Calculated properties

According to r²SCAN, LiV2O4 (Pmc21) has a formation energy of -2.62 eV per atom.
According to GGA-PBE, CaBe2P2 (P-3m1) has a formation energy of -0.75 eV per atom.
At the r²SCAN+rVV10 level, Sr4Ca5 (P-3m1) shows a formation energy of 0.01 eV per atom.
According to r²SCAN, MnV2Te3 (P-3m1) has a formation energy of -0.51 eV per atom.